DFT results

compound, system, functional, remark, result
sinoite (disilicon dinitride oxide), "Cu atom occupying a Si lattice site, charge 0, spin 3/2, about C1 symmetry, nucleus: Cu with 1 O at 1.81 Å and 3 N at 1.87 to 1.89 Å, part of the defect and with the most spin", PBEsol on HSE06 geometries, -, Voronoi spin population of the atom 0.890 electrons
otherwise H-covered Si(001)-2×1, "band of the antisymmetric deformation of SiH3 bonded to Ge (mixed with the antisymmetric deformation of SiH3 bonded to Si; 2 modes per cell) at the reacting site after the step Si2H6(g) → SiH3* + SiH3* (at neighbouring atoms of two dimers in one row (bare Si and bare Ge)), 2.4 nm² cell", DFT (PBEsol), the product may have lower forms, ω_harm (intensity-weighted mean) 879 1/cm